We ran PBEsol on HSE06 geometries on Ca on Hf's site next to S on O's site in monoclinic HfO2 (space group P21/c) (charge -1, spin 1/2, on the O site with 3 Hf at a mean 2.08 Å, about C1 symmetry, nucleus: Hf with 6 O at 2.03 to 2.20 Å and 1 S at 2.47 Å, 2.47 Å from the atom with the most spin) (remark: this charge is never the stable one; the isotropic part lacks core polarization) and found that its isotropic hyperfine coupling constant of ¹⁷⁷Hf is -10.7 MHz and its axial part (A∥ − A_iso)/2 of the ¹⁷⁷Hf hyperfine tensor is -0.52 MHz. We ran r2SCAN on HSE06 geometries on the aluminum–tantalum complex (Al_Zr–Ta_Hf) in ordered Hf0.5Zr0.5O2 (space group Pc, monoclinic) (polar orthorhombic phase, Hf and Zr in alternate (001) planes, charge -1, spin 1/2, about C1 symmetry, nucleus: Hf with 7 O at 2.09 to 2.32 Å, 3.42 Å from the atom with the most spin) (remark: hardly checked against measurements for such a metal; the isotropic part lacks core polarization) and found that its isotropic hyperfine coupling constant of ¹⁷⁷Hf is 7.33 MHz and its axial part (A∥ − A_iso)/2 of the ¹⁷⁷Hf hyperfine tensor is -0.52 MHz.